Calculated properties

r2SCAN+rVV10 run on SrSnF₄ (#129) finished: density ρ = 4.45 g/cm³, cohesive energy = 4.82 eV per atom